First-principles data

## amorphous InGaZnO4 of low density (4.75 g/cm³), In atom (neighbours O at 2.05, 2.12, 2.16 and 2.24 Å; nearest metal Ga at 2.98 Å; 1.83 Å from the defect) with the most spin in its sphere at an O vacancy (charge +1; the missing O was bonded to 3 In; nearest metals In at 1.8 Å, In at 2.0 Å, In at 2.2 Å, Zn at 3.2 Å and Zn at 3.4 Å)
LAK on r²SCAN geometries results
remark: not checked against measurements; a learned potential made the glass; the isotropic part lacks core polarization; this form is never the stable one in HSE06
isotropic hyperfine interaction with the indium-115 nucleus: 2304 MHz
¹¹⁵In hyperfine interaction along the principal axis of weakest coupling: 2218 MHz
intermediate-magnitude principal value of the ¹¹⁵In hyperfine tensor: 2221 MHz
¹¹⁵In hyperfine coupling tensor principal component (largest in magnitude): 2474 MHz